Formula; System; Theory; Remark; min. Ti-Si bond distance [Å]; Longest Ti–Si bond [Å]; Distance from surface Ti to the bonded F atom of the adsorbate [Å]
bare C54-phase TiSi₂(001); "surface Ti atom (bonded to 8 Si, and to F of the adsorbate; level with the adsorbate-free surface's top heavy atom; one of 3 alike) beside intact adsorbed hexafluorobutadiene, coverage 0.64 per nm²"; r²SCAN+rVV10; "the thin slab distorts; the surface is metastable, as it has a lower form; at best metastable, as a reacted form is lower"; 2.56; 3.00; 2.15